Simulation summary

an As vacancy with added Cl near the interface of Al2O3 on cation-terminated In0.5Ga0.5As(001) (2.0 Å into the In0.5Ga0.5As from interface 1, its upper cation-terminated (001) face against Al2O3) was studied in HISS (remark: one site in one model; shallow levels aren't counted), where its lowest-energy charge state with the Fermi level at the In0.5Ga0.5As valence band edge equals 2 e and its stable charge state at the CBM of In0.5Ga0.5As equals 0.00 e.